crystal, case, method, remark, ¹¹⁵In NMR quadrupolar coupling parameter C_Q [MHz]
amorphous InGaZnO4 cooled from the melt at 270 K/ps, "In atom (bonded to 5 O; 3.90 Å from the defect) at an O vacancy holding one H (charge +1; as H on metal; the missing O was bonded to 1 In and 2 Ga; nearest metals Ga at 1.8 Å, Ga at 2.0 Å, In at 2.5 Å, In at 3.2 Å and Zn at 3.2 Å)", LAK on r2SCAN geometries, "such values missed their lab check, which had only other elements; a learned potential made the glass; includes a lasting rearrangement of the glass", -254